Simulation summary

1. CsB3C5 [Amm2]: SevenNet-l3i5 (machine-learned potential) bulk elastic modulus 89 GPa
2. cubic Pt3Al [Pm-3m]: DFT-PBEsol bulk elastic modulus 255 GPa
3. tetragonal HfSnSi2O8 [I-4m2]: SevenNet-0 (machine-learned potential) bulk elastic modulus 202 GPa
4. cubic InB3As4 [P-43m]: PET-MAD-S 1.6 (machine-learned potential) bulk elastic modulus 101 GPa